Simulation summary

## a-GaZnO (Ga:Zn = 5:1), O atom (neighbours Ga at 1.82 Å (which has 4 O), Ga at 1.84 Å (4 O), Zn at 1.99 Å (4 O)), undefected host, quenched structure no. 5, broadening width 1 eV, energies corrected to reproduce the experimental peak in ZnO
r2SCAN with a full core hole results
remark: not checked against measurements; a learned potential made the glass
O K-edge XAS peak cross-section (1st of 3 peaks): 1.20 Mb
O K-edge XAS intensity at the top of peak 2 of 3 (as a cross section): 0.43 Mb
oxygen K-edge X-ray absorption cross section at peak 3 of 3: 0.42 Mb